Computed values

K-phase NO$_2$SiY (space group No. 15), Zr incorporated on the Y sublattice, 4e Wyckoff site, (x, y, z) = (0, 0.01, 0.25) by HSE06 (remark: By its imaginary polar vibration the perfect crystal would distort at 0 K, and these numbers are for the undistorted form) → donor level (+/0) above E$_v$ 4.66 eV, donor level (+/0) below E$_c$ 1.11 eV
Y3Ga5O12 (space group Ia-3d), interstitial Y by HSE06 (remark: further charges may be stable) → transition level (3+/+) above E$_v$ 4.11 eV, transition level (3+/+) below E$_c$ 1.24 eV, donor level (+/0) above E$_v$ 5.32 eV, donor level (+/0) below E$_c$ 0.03 eV
ZB gallium(III) arsenide, N incorporated on the As sublattice paired with a Ga-on-As antisite by r2SCAN → lowest obtained energy ΔE$_{min}$ at 5.67 Å defect spacing and charge -2, measured from the closest-pair configuration 0.17 eV
BCuO$_2$ (space group No. 122), H interstitial, defect formation energy minimized over growth conditions by r2SCAN with HSE06 band edges → energy of defect formation with the Fermi level at the gap centre 2.43 eV
magnesia (MgO) (space group No. 225), Ti incorporated on the Mg sublattice paired with Al incorporated on the Mg sublattice by HSE06 → triple donor level (3+/2+) above E$_v$ 2.65 eV, triple donor level (3+/2+) below E$_c$ 3.89 eV, double donor level (2+/+) above E$_v$ 4.55 eV, double donor level (2+/+) below E$_c$ 1.99 eV, donor level (+/0) above E$_v$ 6.40 eV, donor level (+/0) below E$_c$ 0.14 eV
Ba4MnTaO8 (space group Cmmm), (010) surface, ending in Ba2O2 over MnTaO4 by r2SCAN+U → shift of the outer Ba atoms toward the vacuum, relative to the slab midplane -0.01 angstrom, shift of the outer O atoms toward the vacuum, relative to the slab midplane -0.02 angstrom
2H-molybdenum(IV) sulfide (space group No. 194), Ta incorporated on the Mo sublattice paired with F incorporated on the S sublattice by r2SCAN → lowest obtained energy ΔE$_{min}$ at 3.98 Å defect spacing and charge 0, measured from the closest-pair configuration 0.35 eV, lowest obtained energy ΔE$_{min}$ at 4.61 Å defect spacing and charge 0, measured from the closest-pair configuration 0.61 eV, lowest obtained energy ΔE$_{min}$ at 5.08 Å defect spacing and charge 0, measured from the closest-pair configuration 0.35 eV
Br$_6$Li$_2$W (space group No. 148) by r2SCAN+U+rVV10 → W-projected spin moment magnitude from a calculation with spin-orbit coupling 1.37 Bohr magnetons, total m$_s$ (with SOC) 1.95 μB per formula unit
cobalt diphosphide (CoP$_2$) (space group No. 14), (100) surface, P termination above Co, from the bulk band edges by r2SCAN → IP 5.61 eV
Cu$_2$O$_2$Sr (space group No. 141), Tm incorporated on the Sr sublattice, defect formation energy minimized over growth conditions by r2SCAN with HSE06 band edges → energy of defect formation with the Fermi level at the gap centre 1.71 eV
Ba$_2$O$_7$Si$_2$Zn (space group No. 15), Li incorporated on the Zn sublattice by DD-RSH-CAM (remark: further charges may be stable) → acceptor level (0/−) above E$_v$ 2.52 eV, acceptor level (0/−) below E$_c$ 5.56 eV
diamond cubic Si (space group Fd-3m), Au on Si's site next to Ge on Si's site by r2SCAN (remark: at or just beyond a band edge in HSE06) → double donor level (2+/+) above E$_v$ -0.14 eV, double acceptor level (−/2−) above E$_v$ 0.97 eV
BiS2 (space group C2/m), (31-2) surface, ending in S over S and S by r2SCAN+rVV10 → shift of the outer S atoms toward the vacuum, relative to the slab midplane 0.07 angstrom
monoclinic zirconium oxide (space group No. 14), Ge incorporated on the Zr sublattice paired with Cl incorporated on the O sublattice by HSE06 (remark: Cl_O–Ge_Zr(+5) may not be converged; the host may rearrange around Cl_O–Ge_Zr(+5)) → transition level (5+/+) above E$_v$ 0.41 eV, transition level (5+/+) below E$_c$ 4.80 eV
AIS (AgInS$_2$) (space group No. 166), N incorporated on the S sublattice by r2SCAN with HSE06 band edges → acceptor level (0/−) above E$_v$ 0.02 eV, acceptor level (0/−) below E$_c$ 0.89 eV
AgF$_6$MgNi (space group No. 15), (001) surface, 3 F termination above MgNi and, on the other side, Ag termination above 3 F by r2SCAN+U → average surface energy 0.72 J m-2, energy of filled surface states above the top of the valence band 0.38 eV, half the trace of the mean surface stress tensor (tensile positive) -0.7 N/m